Relaxed structures from a DFT study of these cases:
- a 2-atom Mn cluster on bare C54-TiSi2(001)
- a single Mn adatom on bare C54-TiSi2(001)
- a 3-atom Mn cluster on bare C54-TiSi2(001)
- a 4-atom Mn cluster on bare C54-TiSi2(001)
- a 5-atom Mn cluster on bare C54-TiSi2(001)
- a 6-atom Mn cluster on bare C54-TiSi2(001)

They can include metastable forms and reference structures, such as a clean host or a free molecule. Learned potentials proposed many of the starting structures, and made any amorphous part.

A slab (Mn5Si64Ti32, net moment 5 μB), relaxed in PBEsol with the first 48 atoms held:
101
Lattice="12.5473 0 0 -1.763 12.492 0 0 0 25" pbc="T T F"
Si 4.962 0.254 2
Ti 2.242 0.781 2
Si 12.07 1.307 2
Si 9.447 1.816 2
Ti 6.727 2.342 2
Si 4.008 2.869 2
Si 1.384 3.377 2
Ti 11.212 3.904 2
Si 8.493 4.43 2
Si 5.869 4.938 2
Ti 3.15 5.465 2
Si 0.43 5.992 2
Si 10.354 6.5 2
Ti 7.634 7.027 2
Si 4.915 7.553 2
Si 2.292 8.062 2
Ti -0.428 8.588 2
Si 9.4 9.115 2
Si 6.776 9.623 2
Ti 4.057 10.15 2
Si 1.338 10.676 2
Si -1.286 11.184 2
Ti 8.542 11.711 2
Si 5.822 12.238 2
Ti 0 0 4.127
Si 9.828 0.527 4.127
Si 7.204 1.035 4.127
Ti 4.485 1.562 4.127
Si 1.765 2.088 4.127
Si 11.689 2.596 4.127
Ti 8.97 3.123 4.127
Si 6.25 3.65 4.127
Si 3.627 4.158 4.127
Ti 0.907 4.684 4.127
Si 10.735 5.211 4.127
Si 8.111 5.719 4.127
Ti 5.392 6.246 4.127
Si 2.673 6.773 4.127
Si 0.049 7.281 4.127
Ti 9.877 7.807 4.127
Si 7.158 8.334 4.127
Si 4.534 8.842 4.127
Ti 1.814 9.369 4.127
Si -0.905 9.896 4.127
Si 9.019 10.404 4.127
Ti 6.299 10.93 4.127
Si 3.58 11.457 4.127
Si 0.956 11.965 4.127
Si 8.058 2.046 6.243
Si 4.489 5.199 6.246
Ti -0.882 6.246 6.187
Si 6.295 7.293 6.246
Si 2.726 10.446 6.243
Ti 6.274 0 6.25
Si 3.542 0.562 6.267
Si 0.908 1.052 6.3
Ti 10.747 1.551 6.318
Si 5.413 2.571 6.264
Ti 2.701 3.143 6.292
Si -0.001 3.631 6.272
Si 9.891 4.127 6.281
Ti 7.175 4.674 6.328
Si 1.849 5.694 6.279
Si 8.935 6.798 6.279
Ti 3.609 7.818 6.327
Si 0.893 8.365 6.281
Si 10.785 8.861 6.272
Ti 8.083 9.349 6.292
Si 5.371 9.92 6.264
Ti 0.037 10.94 6.318
Si 9.876 11.44 6.3
Si 7.242 11.93 6.267
Si -0.424 4.983 8.243
Si 11.208 7.509 8.243
Si 11.265 0.149 8.404
Ti 8.528 0.73 8.385
Si 5.799 1.315 8.377
Si 3.175 1.808 8.388
Si 7.696 3.165 8.354
Ti 5.001 3.887 8.362
Ti 9.455 5.482 8.399
Si 6.665 6.181 8.367
Si 4.12 6.311 8.367
Ti 1.329 7.01 8.399
Ti 5.784 8.604 8.362
Si 3.088 9.327 8.354
Si 7.609 10.683 8.388
Si 4.986 11.177 8.377
Ti 2.256 11.761 8.385
Si -0.481 12.343 8.404
Ti 0.415 2.413 8.462
Si 10.242 2.856 8.524
Si 2.306 4.398 8.542
Si 8.478 8.094 8.542
Si 0.542 9.636 8.523
Ti 10.369 10.079 8.462
Mn 10.933 4.502 10.118
Mn 0.793 5.378 10.149
Mn 9.991 7.114 10.149
Mn -0.149 7.99 10.118
Mn -0.882 6.246 11.459

A slab (Mn6Si64Ti32, net moment 19.3 μB), relaxed in r2SCAN+rVV10 with the first 48 atoms held:
102
Lattice="12.5473 0 0 -1.763 12.492 0 0 0 25" pbc="T T F"
Si 4.962 0.254 2
Ti 2.242 0.781 2
Si 12.07 1.307 2
Si 9.447 1.816 2
Ti 6.727 2.342 2
Si 4.008 2.869 2
Si 1.384 3.377 2
Ti 11.212 3.904 2
Si 8.493 4.43 2
Si 5.869 4.938 2
Ti 3.15 5.465 2
Si 0.43 5.992 2
Si 10.354 6.5 2
Ti 7.634 7.027 2
Si 4.915 7.553 2
Si 2.292 8.062 2
Ti -0.428 8.588 2
Si 9.4 9.115 2
Si 6.776 9.623 2
Ti 4.057 10.15 2
Si 1.338 10.676 2
Si -1.286 11.184 2
Ti 8.542 11.711 2
Si 5.822 12.238 2
Ti 0 0 4.127
Si 9.828 0.527 4.127
Si 7.204 1.035 4.127
Ti 4.485 1.562 4.127
Si 1.765 2.088 4.127
Si 11.689 2.596 4.127
Ti 8.97 3.123 4.127
Si 6.25 3.65 4.127
Si 3.627 4.158 4.127
Ti 0.907 4.684 4.127
Si 10.735 5.211 4.127
Si 8.111 5.719 4.127
Ti 5.392 6.246 4.127
Si 2.673 6.773 4.127
Si 0.049 7.281 4.127
Ti 9.877 7.807 4.127
Si 7.158 8.334 4.127
Si 4.534 8.842 4.127
Ti 1.814 9.369 4.127
Si -0.905 9.896 4.127
Si 9.019 10.404 4.127
Ti 6.299 10.93 4.127
Si 3.58 11.457 4.127
Si 0.956 11.965 4.127
Ti 2.696 3.123 6.23
Ti 8.088 9.369 6.236
Si 3.53 0.56 6.289
Si 0.921 1.059 6.272
Ti 10.761 1.58 6.305
Si 8.05 2.064 6.296
Si 5.432 2.555 6.277
Si -0.04 3.691 6.277
Si 9.89 4.182 6.296
Ti 7.179 4.667 6.305
Si 4.471 5.187 6.272
Si 1.863 5.686 6.289
Ti -0.873 6.25 6.278
Si 8.952 6.761 6.297
Si 6.349 7.234 6.274
Ti 3.609 7.797 6.324
Si 0.891 8.33 6.287
Si 10.851 8.786 6.268
Si 5.325 9.951 6.268
Si 2.737 10.407 6.287
Ti 0.019 10.941 6.324
Si 9.827 11.504 6.274
Si 7.224 11.977 6.297
Ti 4.502 12.488 6.278
Si 8.549 8.055 8.333
Ti 5.866 8.617 8.339
Ti 10.309 10.121 8.339
Si 7.626 10.682 8.333
Si 5.76 1.283 8.417
Si 3.106 1.875 8.405
Ti 0.431 2.405 8.402
Si 10.252 2.978 8.401
Si 7.689 3.269 8.401
Ti 4.961 3.841 8.402
Si 2.287 4.371 8.406
Si -0.367 4.964 8.418
Ti 1.472 7.027 8.425
Ti 2.157 11.711 8.424
Si 11.282 0.296 8.501
Ti 8.543 0.744 8.475
Ti 9.396 5.502 8.476
Si 6.659 5.95 8.5
Si 4.069 6.291 8.467
Si 3.067 9.235 8.459
Si 0.562 9.504 8.458
Si -0.44 12.446 8.468
Si 11.343 7.42 8.566
Si 4.833 11.317 8.565
Mn 4.267 7.994 10.212
Mn -0.64 10.742 10.212
Mn 7.235 7.549 10.309
Mn 9.904 8.477 10.321
Mn 6.269 10.257 10.321
Mn 8.941 11.187 10.308

A slab (Mn6Si64Ti32, net moment 8.7 μB), relaxed in r2SCAN+rVV10 with the first 48 atoms held:
102
Lattice="12.5473 0 0 -1.763 12.492 0 0 0 25" pbc="T T F"
Si 4.962 0.254 2
Ti 2.242 0.781 2
Si 12.07 1.307 2
Si 9.447 1.816 2
Ti 6.727 2.342 2
Si 4.008 2.869 2
Si 1.384 3.377 2
Ti 11.212 3.904 2
Si 8.493 4.43 2
Si 5.869 4.938 2
Ti 3.15 5.465 2
Si 0.43 5.992 2
Si 10.354 6.5 2
Ti 7.634 7.027 2
Si 4.915 7.553 2
Si 2.292 8.062 2
Ti -0.428 8.588 2
Si 9.4 9.115 2
Si 6.776 9.623 2
Ti 4.057 10.15 2
Si 1.338 10.676 2
Si -1.286 11.184 2
Ti 8.542 11.711 2
Si 5.822 12.238 2
Ti 0 0 4.127
Si 9.828 0.527 4.127
Si 7.204 1.035 4.127
Ti 4.485 1.562 4.127
Si 1.765 2.088 4.127
Si 11.689 2.596 4.127
Ti 8.97 3.123 4.127
Si 6.25 3.65 4.127
Si 3.627 4.158 4.127
Ti 0.907 4.684 4.127
Si 10.735 5.211 4.127
Si 8.111 5.719 4.127
Ti 5.392 6.246 4.127
Si 2.673 6.773 4.127
Si 0.049 7.281 4.127
Ti 9.877 7.807 4.127
Si 7.158 8.334 4.127
Si 4.534 8.842 4.127
Ti 1.814 9.369 4.127
Si -0.905 9.896 4.127
Si 9.019 10.404 4.127
Ti 6.299 10.93 4.127
Si 3.58 11.457 4.127
Si 0.956 11.965 4.127
Ti 6.271 0.017 6.243
Si 3.539 0.538 6.311
Si 0.939 1.016 6.279
Ti 10.759 1.547 6.291
Si 8.037 2.084 6.256
Si 5.417 2.585 6.305
Ti 2.709 3.119 6.28
Si -0.029 3.655 6.277
Si 9.874 4.179 6.268
Ti 7.166 4.69 6.311
Si 4.442 5.241 6.326
Si 1.864 5.666 6.299
Ti -0.873 6.209 6.263
Si 8.939 6.797 6.283
Si 6.318 7.305 6.255
Ti 3.619 7.809 6.286
Si 0.896 8.33 6.253
Si 10.811 8.824 6.29
Ti 8.074 9.378 6.271
Si 5.359 9.946 6.278
Si 2.757 10.404 6.304
Ti 0.034 10.942 6.288
Si 9.867 11.418 6.289
Si 7.236 11.956 6.262
Si 11.257 0.105 8.386
Ti 8.57 0.787 8.399
Si 5.856 1.269 8.435
Si 3.146 1.804 8.439
Ti 0.335 2.296 8.376
Si 10.234 2.995 8.354
Si 7.676 3.23 8.366
Ti 4.964 3.911 8.424
Ti 9.36 5.47 8.426
Si 6.67 6.176 8.393
Ti 1.353 7.051 8.354
Si 11.15 7.416 8.352
Si 8.48 8.061 8.42
Ti 5.863 8.662 8.388
Si 3.247 9.145 8.428
Si 0.631 9.64 8.353
Si 7.608 10.76 8.36
Si 4.973 11.271 8.414
Si -0.437 4.853 8.452
Si 4.148 6.54 8.499
Ti 10.389 10.071 8.468
Ti 2.284 11.723 8.483
Si -0.488 12.311 8.477
Si 2.203 4.161 8.582
Mn -0.498 8.613 10.132
Mn 2.585 5.851 10.277
Mn 9.793 7.711 10.445
Mn 1.946 8.707 10.507
Mn 0.088 10.96 10.492
Mn -0.187 6.217 10.553

A slab (Mn6Si64Ti32, net moment 19.5 μB), relaxed in r2SCAN+rVV10 with the first 48 atoms held:
102
Lattice="12.5473 0 0 -1.763 12.492 0 0 0 25" pbc="T T F"
Si 4.962 0.254 2
Ti 2.242 0.781 2
Si 12.07 1.307 2
Si 9.447 1.816 2
Ti 6.727 2.342 2
Si 4.008 2.869 2
Si 1.384 3.377 2
Ti 11.212 3.904 2
Si 8.493 4.43 2
Si 5.869 4.938 2
Ti 3.15 5.465 2
Si 0.43 5.992 2
Si 10.354 6.5 2
Ti 7.634 7.027 2
Si 4.915 7.553 2
Si 2.292 8.062 2
Ti -0.428 8.588 2
Si 9.4 9.115 2
Si 6.776 9.623 2
Ti 4.057 10.15 2
Si 1.338 10.676 2
Si -1.286 11.184 2
Ti 8.542 11.711 2
Si 5.822 12.238 2
Ti 0 0 4.127
Si 9.828 0.527 4.127
Si 7.204 1.035 4.127
Ti 4.485 1.562 4.127
Si 1.765 2.088 4.127
Si 11.689 2.596 4.127
Ti 8.97 3.123 4.127
Si 6.25 3.65 4.127
Si 3.627 4.158 4.127
Ti 0.907 4.684 4.127
Si 10.735 5.211 4.127
Si 8.111 5.719 4.127
Ti 5.392 6.246 4.127
Si 2.673 6.773 4.127
Si 0.049 7.281 4.127
Ti 9.877 7.807 4.127
Si 7.158 8.334 4.127
Si 4.534 8.842 4.127
Ti 1.814 9.369 4.127
Si -0.905 9.896 4.127
Si 9.019 10.404 4.127
Ti 6.299 10.93 4.127
Si 3.58 11.457 4.127
Si 0.956 11.965 4.127
Ti 4.504 12.489 6.237
Si 3.542 0.551 6.272
Si 0.919 1.062 6.269
Ti 10.749 1.552 6.301
Si 8.043 2.066 6.27
Si 5.431 2.565 6.304
Ti 2.723 3.11 6.271
Si -0.028 3.653 6.286
Si 9.909 4.122 6.267
Ti 7.18 4.679 6.349
Si 4.467 5.215 6.305
Si 1.855 5.656 6.29
Ti -0.885 6.261 6.3
Si 8.916 6.824 6.275
Si 6.334 7.287 6.276
Ti 3.6 7.821 6.293
Si 0.876 8.34 6.266
Si 10.813 8.826 6.31
Ti 8.092 9.367 6.265
Si 5.352 9.928 6.275
Si 2.728 10.426 6.258
Ti 0.027 10.942 6.291
Si 9.865 11.449 6.27
Si 7.24 11.922 6.277
Ti 9.514 5.511 8.337
Si 11.256 0.141 8.377
Ti 8.515 0.692 8.404
Si 5.826 1.215 8.434
Si 3.18 1.778 8.412
Ti 0.39 2.349 8.426
Ti 5.014 3.915 8.439
Si -0.333 4.924 8.404
Si 4.16 6.487 8.43
Ti 1.457 7.008 8.386
Ti 5.778 8.633 8.388
Si 3.064 9.254 8.378
Si 0.541 9.535 8.408
Ti 10.38 10.163 8.417
Si 7.624 10.649 8.409
Si 4.907 11.228 8.405
Ti 2.201 11.727 8.399
Si -0.485 12.368 8.38
Si 10.156 2.829 8.464
Si 7.554 3.093 8.479
Si 2.318 4.247 8.502
Si 6.644 6.171 8.484
Si 11.348 7.678 8.537
Si 8.441 8.221 8.529
Mn 7.808 4.826 10.157
Mn 10.722 4.324 10.308
Mn 9.698 7.056 10.3
Mn 2.786 5.882 10.354
Mn 0.856 4.076 10.454
Mn -0.126 6.508 10.542

A slab (Mn6Si64Ti32, net moment 1.6 μB), relaxed in r2SCAN+rVV10 with the first 48 atoms held:
102
Lattice="12.5473 0 0 -1.763 12.492 0 0 0 25" pbc="T T F"
Si 4.962 0.254 2
Ti 2.242 0.781 2
Si 12.07 1.307 2
Si 9.447 1.816 2
Ti 6.727 2.342 2
Si 4.008 2.869 2
Si 1.384 3.377 2
Ti 11.212 3.904 2
Si 8.493 4.43 2
Si 5.869 4.938 2
Ti 3.15 5.465 2
Si 0.43 5.992 2
Si 10.354 6.5 2
Ti 7.634 7.027 2
Si 4.915 7.553 2
Si 2.292 8.062 2
Ti -0.428 8.588 2
Si 9.4 9.115 2
Si 6.776 9.623 2
Ti 4.057 10.15 2
Si 1.338 10.676 2
Si -1.286 11.184 2
Ti 8.542 11.711 2
Si 5.822 12.238 2
Ti 0 0 4.127
Si 9.828 0.527 4.127
Si 7.204 1.035 4.127
Ti 4.485 1.562 4.127
Si 1.765 2.088 4.127
Si 11.689 2.596 4.127
Ti 8.97 3.123 4.127
Si 6.25 3.65 4.127
Si 3.627 4.158 4.127
Ti 0.907 4.684 4.127
Si 10.735 5.211 4.127
Si 8.111 5.719 4.127
Ti 5.392 6.246 4.127
Si 2.673 6.773 4.127
Si 0.049 7.281 4.127
Ti 9.877 7.807 4.127
Si 7.158 8.334 4.127
Si 4.534 8.842 4.127
Ti 1.814 9.369 4.127
Si -0.905 9.896 4.127
Si 9.019 10.404 4.127
Ti 6.299 10.93 4.127
Si 3.58 11.457 4.127
Si 0.956 11.965 4.127
Ti 2.699 3.124 6.226
Si 4.482 5.159 6.246
Ti 8.095 9.359 6.239
Si 3.533 0.567 6.287
Si 0.933 1.058 6.279
Ti 10.763 1.576 6.294
Si 8.059 2.043 6.288
Si 5.434 2.557 6.269
Si -0.04 3.684 6.276
Si 9.889 4.173 6.304
Ti 7.184 4.663 6.328
Si 1.852 5.681 6.277
Ti -0.865 6.245 6.263
Si 8.955 6.772 6.313
Si 6.329 7.245 6.294
Ti 3.602 7.795 6.321
Si 0.892 8.355 6.289
Si 10.843 8.791 6.267
Si 5.355 9.94 6.289
Si 2.713 10.438 6.258
Ti 0.017 10.945 6.34
Si 9.84 11.51 6.275
Si 7.233 11.956 6.305
Ti 4.503 12.484 6.278
Ti 5.767 8.589 8.345
Ti 10.284 10.12 8.296
Si 5.757 1.294 8.393
Si 3.104 1.886 8.399
Ti 0.446 2.413 8.414
Si 10.269 2.949 8.409
Si 7.701 3.213 8.39
Ti 4.981 3.84 8.397
Si 2.292 4.381 8.408
Si -0.368 4.971 8.403
Si 4.148 6.272 8.357
Ti 1.477 7.02 8.369
Si 8.541 8.097 8.37
Si 3.068 9.304 8.358
Si 7.582 10.588 8.353
Ti 2.157 11.735 8.427
Si 11.29 0.325 8.501
Ti 8.542 0.703 8.481
Ti 9.376 5.487 8.48
Si 6.667 6.032 8.521
Si 11.367 7.408 8.523
Si 0.561 9.498 8.513
Si 4.862 11.231 8.531
Si -0.453 12.429 8.482
Mn 10.061 8.399 10.342
Mn -0.706 10.738 10.281
Mn 8.883 11.277 10.308
Mn 7.342 7.572 10.391
Mn 6.279 10.455 10.414
Mn 8.314 9.369 11.991

A slab (Mn6Si64Ti32, net moment 17.5 μB), relaxed in r2SCAN+rVV10 with the first 48 atoms held:
102
Lattice="12.5473 0 0 -1.763 12.492 0 0 0 25" pbc="T T F"
Si 4.962 0.254 2
Ti 2.242 0.781 2
Si 12.07 1.307 2
Si 9.447 1.816 2
Ti 6.727 2.342 2
Si 4.008 2.869 2
Si 1.384 3.377 2
Ti 11.212 3.904 2
Si 8.493 4.43 2
Si 5.869 4.938 2
Ti 3.15 5.465 2
Si 0.43 5.992 2
Si 10.354 6.5 2
Ti 7.634 7.027 2
Si 4.915 7.553 2
Si 2.292 8.062 2
Ti -0.428 8.588 2
Si 9.4 9.115 2
Si 6.776 9.623 2
Ti 4.057 10.15 2
Si 1.338 10.676 2
Si -1.286 11.184 2
Ti 8.542 11.711 2
Si 5.822 12.238 2
Ti 0 0 4.127
Si 9.828 0.527 4.127
Si 7.204 1.035 4.127
Ti 4.485 1.562 4.127
Si 1.765 2.088 4.127
Si 11.689 2.596 4.127
Ti 8.97 3.123 4.127
Si 6.25 3.65 4.127
Si 3.627 4.158 4.127
Ti 0.907 4.684 4.127
Si 10.735 5.211 4.127
Si 8.111 5.719 4.127
Ti 5.392 6.246 4.127
Si 2.673 6.773 4.127
Si 0.049 7.281 4.127
Ti 9.877 7.807 4.127
Si 7.158 8.334 4.127
Si 4.534 8.842 4.127
Ti 1.814 9.369 4.127
Si -0.905 9.896 4.127
Si 9.019 10.404 4.127
Ti 6.299 10.93 4.127
Si 3.58 11.457 4.127
Si 0.956 11.965 4.127
Ti 6.262 0.006 6.242
Si 3.541 0.554 6.288
Si 0.926 1.05 6.261
Ti 10.758 1.562 6.282
Si 8.025 2.097 6.274
Si 5.421 2.588 6.328
Ti 2.691 3.113 6.254
Si -0.03 3.664 6.27
Si 9.899 4.168 6.296
Ti 7.18 4.665 6.277
Si 4.458 5.192 6.298
Si 1.847 5.679 6.277
Ti -0.865 6.24 6.268
Si 8.956 6.768 6.267
Si 6.302 7.3 6.273
Ti 3.593 7.807 6.29
Si 0.9 8.323 6.258
Si 10.824 8.826 6.302
Ti 8.082 9.395 6.272
Si 5.359 9.921 6.326
Si 2.74 10.408 6.269
Ti 0.036 10.933 6.32
Si 9.865 11.441 6.304
Si 7.236 11.961 6.274
Si 6.633 5.975 8.326
Si 8.631 8.106 8.321
Si 11.239 0.174 8.399
Ti 8.553 0.796 8.397
Si 5.843 1.242 8.431
Si 3.162 1.83 8.418
Ti 0.416 2.359 8.408
Si 10.263 2.934 8.405
Si 7.694 3.297 8.446
Si 2.237 4.394 8.414
Si -0.408 4.901 8.378
Ti 9.371 5.519 8.444
Si 3.988 6.448 8.412
Ti 1.392 6.992 8.39
Si 11.313 7.523 8.423
Si 3.148 9.228 8.378
Si 0.577 9.468 8.386
Si 7.573 10.758 8.436
Ti 2.225 11.722 8.401
Si -0.503 12.395 8.378
Ti 4.954 3.905 8.519
Ti 5.884 8.558 8.464
Ti 10.373 10.121 8.486
Si 4.958 11.306 8.456
Mn 7.62 7.059 10.062
Mn 7.319 4.648 10.475
Mn 5.282 6.425 10.473
Mn 9.981 7.636 10.45
Mn 7.996 9.456 10.478
Mn 7.634 7.058 12.299

A slab (Mn6Si64Ti32, net moment 1.1 μB), relaxed in r2SCAN+rVV10 with the first 48 atoms held:
102
Lattice="12.5473 0 0 -1.763 12.492 0 0 0 25" pbc="T T F"
Si 4.962 0.254 2
Ti 2.242 0.781 2
Si 12.07 1.307 2
Si 9.447 1.816 2
Ti 6.727 2.342 2
Si 4.008 2.869 2
Si 1.384 3.377 2
Ti 11.212 3.904 2
Si 8.493 4.43 2
Si 5.869 4.938 2
Ti 3.15 5.465 2
Si 0.43 5.992 2
Si 10.354 6.5 2
Ti 7.634 7.027 2
Si 4.915 7.553 2
Si 2.292 8.062 2
Ti -0.428 8.588 2
Si 9.4 9.115 2
Si 6.776 9.623 2
Ti 4.057 10.15 2
Si 1.338 10.676 2
Si -1.286 11.184 2
Ti 8.542 11.711 2
Si 5.822 12.238 2
Ti 0 0 4.127
Si 9.828 0.527 4.127
Si 7.204 1.035 4.127
Ti 4.485 1.562 4.127
Si 1.765 2.088 4.127
Si 11.689 2.596 4.127
Ti 8.97 3.123 4.127
Si 6.25 3.65 4.127
Si 3.627 4.158 4.127
Ti 0.907 4.684 4.127
Si 10.735 5.211 4.127
Si 8.111 5.719 4.127
Ti 5.392 6.246 4.127
Si 2.673 6.773 4.127
Si 0.049 7.281 4.127
Ti 9.877 7.807 4.127
Si 7.158 8.334 4.127
Si 4.534 8.842 4.127
Ti 1.814 9.369 4.127
Si -0.905 9.896 4.127
Si 9.019 10.404 4.127
Ti 6.299 10.93 4.127
Si 3.58 11.457 4.127
Si 0.956 11.965 4.127
Ti 2.685 3.104 6.229
Ti 11.663 6.254 6.248
Si 5.346 9.947 6.25
Ti 6.282 0 6.282
Si 3.547 0.536 6.306
Si 0.912 1.06 6.253
Ti 10.752 1.594 6.315
Si 8.045 2.095 6.281
Si 5.43 2.557 6.269
Si -0.048 3.693 6.28
Si 9.873 4.223 6.258
Ti 7.174 4.691 6.299
Si 4.468 5.17 6.263
Si 1.846 5.679 6.314
Si 8.911 6.834 6.316
Si 6.316 7.266 6.304
Ti 3.607 7.772 6.306
Si 0.899 8.304 6.272
Si 10.823 8.811 6.27
Ti 8.083 9.381 6.28
Si 2.734 10.417 6.301
Ti 0.014 10.935 6.306
Si 9.87 11.462 6.25
Si 7.236 11.95 6.31
Ti 5.804 8.71 8.33
Si 11.313 0.122 8.372
Ti 8.645 0.836 8.411
Si 5.777 1.332 8.398
Si 3.088 1.859 8.427
Ti 0.37 2.38 8.393
Si 10.248 3.106 8.368
Si 7.688 3.307 8.386
Ti 4.938 3.814 8.41
Si 2.239 4.288 8.435
Si -0.433 4.988 8.413
Ti 9.359 5.534 8.431
Si 3.95 6.183 8.427
Si 11.185 7.546 8.41
Si 3.012 9.13 8.377
Si 0.427 9.484 8.383
Ti 10.415 10.164 8.371
Si 7.76 10.711 8.438
Si -0.485 12.423 8.364
Si 6.602 5.946 8.491
Ti 1.393 7 8.469
Si 8.588 8.186 8.514
Ti 2.185 11.683 8.456
Si 4.986 11.511 8.627
Mn 7.001 7.52 10.296
Mn 4.043 7.743 10.254
Mn 3.834 10.294 10.33
Mn 6.404 10.399 10.409
Mn 1.58 9.143 10.495
Mn 5.325 8.867 12.162

A slab (Mn6Si64Ti32, net moment 2.8 μB), relaxed in r2SCAN+rVV10 with the first 48 atoms held:
102
Lattice="12.5473 0 0 -1.763 12.492 0 0 0 25" pbc="T T F"
Si 4.962 0.254 2
Ti 2.242 0.781 2
Si 12.07 1.307 2
Si 9.447 1.816 2
Ti 6.727 2.342 2
Si 4.008 2.869 2
Si 1.384 3.377 2
Ti 11.212 3.904 2
Si 8.493 4.43 2
Si 5.869 4.938 2
Ti 3.15 5.465 2
Si 0.43 5.992 2
Si 10.354 6.5 2
Ti 7.634 7.027 2
Si 4.915 7.553 2
Si 2.292 8.062 2
Ti -0.428 8.588 2
Si 9.4 9.115 2
Si 6.776 9.623 2
Ti 4.057 10.15 2
Si 1.338 10.676 2
Si -1.286 11.184 2
Ti 8.542 11.711 2
Si 5.822 12.238 2
Ti 0 0 4.127
Si 9.828 0.527 4.127
Si 7.204 1.035 4.127
Ti 4.485 1.562 4.127
Si 1.765 2.088 4.127
Si 11.689 2.596 4.127
Ti 8.97 3.123 4.127
Si 6.25 3.65 4.127
Si 3.627 4.158 4.127
Ti 0.907 4.684 4.127
Si 10.735 5.211 4.127
Si 8.111 5.719 4.127
Ti 5.392 6.246 4.127
Si 2.673 6.773 4.127
Si 0.049 7.281 4.127
Ti 9.877 7.807 4.127
Si 7.158 8.334 4.127
Si 4.534 8.842 4.127
Ti 1.814 9.369 4.127
Si -0.905 9.896 4.127
Si 9.019 10.404 4.127
Ti 6.299 10.93 4.127
Si 3.58 11.457 4.127
Si 0.956 11.965 4.127
Ti 6.273 0.005 6.231
Si 0.928 1.06 6.239
Ti 2.712 3.14 6.221
Si 6.282 7.287 6.249
Si 2.721 10.457 6.246
Si 3.558 0.58 6.294
Si 8.081 2.033 6.261
Si 5.451 2.548 6.282
Si -0.03 3.683 6.278
Si 9.893 4.163 6.289
Ti 7.179 4.665 6.329
Si 4.474 5.18 6.251
Si 1.838 5.7 6.326
Ti -0.872 6.227 6.295
Si 8.945 6.786 6.278
Ti 3.593 7.807 6.318
Si 0.875 8.374 6.315
Si 10.81 8.815 6.259
Ti 8.059 9.367 6.252
Si 5.335 9.946 6.275
Ti 0.034 10.964 6.29
Si 9.85 11.435 6.31
Si 7.273 11.91 6.314
Ti 10.791 1.533 6.368
Si 8.29 8.008 8.337
Si 1.595 0.092 8.375
Ti 8.644 0.725 8.415
Si 5.929 1.23 8.44
Si 3.183 1.985 8.435
Ti 0.443 2.374 8.36
Si 10.265 3.027 8.405
Si 7.722 3.151 8.383
Ti 5.022 3.852 8.387
Si 2.248 4.339 8.443
Ti 9.325 5.489 8.438
Si 6.55 6.136 8.378
Si 4.026 6.259 8.382
Si 11.142 7.478 8.402
Ti 5.644 8.573 8.363
Si 3.075 9.315 8.354
Si 0.603 9.711 8.444
Ti 10.221 9.962 8.391
Si 4.981 11.288 8.426
Ti 2.304 11.778 8.426
Si -0.39 4.889 8.532
Ti 1.328 7.047 8.454
Si 7.462 10.522 8.508
Si 11.515 0.103 8.569
Mn 9.568 7.937 10.317
Mn -0.401 8.667 10.285
Mn 9.039 11.025 10.34
Mn -0.727 11.248 10.277
Mn 11.527 6.187 10.586
Mn 10.534 9.524 12.053

A slab (Mn6Si64Ti32, net moment 19 μB), relaxed in r2SCAN+rVV10 with the first 48 atoms held:
102
Lattice="12.5473 0 0 -1.763 12.492 0 0 0 25" pbc="T T F"
Si 4.962 0.254 2
Ti 2.242 0.781 2
Si 12.07 1.307 2
Si 9.447 1.816 2
Ti 6.727 2.342 2
Si 4.008 2.869 2
Si 1.384 3.377 2
Ti 11.212 3.904 2
Si 8.493 4.43 2
Si 5.869 4.938 2
Ti 3.15 5.465 2
Si 0.43 5.992 2
Si 10.354 6.5 2
Ti 7.634 7.027 2
Si 4.915 7.553 2
Si 2.292 8.062 2
Ti -0.428 8.588 2
Si 9.4 9.115 2
Si 6.776 9.623 2
Ti 4.057 10.15 2
Si 1.338 10.676 2
Si -1.286 11.184 2
Ti 8.542 11.711 2
Si 5.822 12.238 2
Ti 0 0 4.127
Si 9.828 0.527 4.127
Si 7.204 1.035 4.127
Ti 4.485 1.562 4.127
Si 1.765 2.088 4.127
Si 11.689 2.596 4.127
Ti 8.97 3.123 4.127
Si 6.25 3.65 4.127
Si 3.627 4.158 4.127
Ti 0.907 4.684 4.127
Si 10.735 5.211 4.127
Si 8.111 5.719 4.127
Ti 5.392 6.246 4.127
Si 2.673 6.773 4.127
Si 0.049 7.281 4.127
Ti 9.877 7.807 4.127
Si 7.158 8.334 4.127
Si 4.534 8.842 4.127
Ti 1.814 9.369 4.127
Si -0.905 9.896 4.127
Si 9.019 10.404 4.127
Ti 6.299 10.93 4.127
Si 3.58 11.457 4.127
Si 0.956 11.965 4.127
Ti 2.696 3.123 6.229
Ti 8.088 9.369 6.235
Si 3.527 0.558 6.285
Si 0.921 1.059 6.272
Ti 10.763 1.58 6.309
Si 8.046 2.066 6.29
Si 5.434 2.551 6.275
Si -0.042 3.695 6.275
Si 9.893 4.181 6.29
Ti 7.177 4.666 6.309
Si 4.471 5.187 6.272
Si 1.865 5.688 6.286
Ti -0.874 6.251 6.278
Si 8.952 6.756 6.292
Si 6.355 7.233 6.271
Ti 3.611 7.797 6.322
Si 0.887 8.334 6.286
Si 10.857 8.784 6.266
Si 5.319 9.954 6.266
Si 2.742 10.404 6.286
Ti 0.018 10.941 6.322
Si 9.821 11.506 6.271
Si 7.224 11.981 6.292
Ti 4.503 12.487 6.278
Si 8.557 8.038 8.329
Ti 5.879 8.618 8.335
Ti 10.297 10.12 8.335
Si 7.619 10.7 8.329
Si 5.753 1.28 8.415
Si 3.117 1.867 8.398
Ti 0.431 2.407 8.402
Si 10.246 2.983 8.394
Si 7.693 3.262 8.394
Ti 4.961 3.838 8.402
Si 2.275 4.379 8.398
Si -0.361 4.966 8.415
Ti 1.471 7.026 8.424
Ti 2.158 11.712 8.424
Si 11.285 0.29 8.505
Ti 8.541 0.749 8.469
Ti 9.399 5.497 8.47
Si 6.654 5.956 8.505
Si 4.056 6.276 8.466
Si 3.064 9.234 8.461
Si 0.565 9.504 8.461
Si -0.428 12.462 8.466
Si 11.34 7.423 8.567
Si 4.836 11.314 8.566
Mn 4.279 7.982 10.203
Mn -0.65 10.756 10.203
Mn 7.235 7.557 10.303
Mn 9.905 8.495 10.321
Mn 6.273 10.243 10.321
Mn 8.942 11.181 10.303
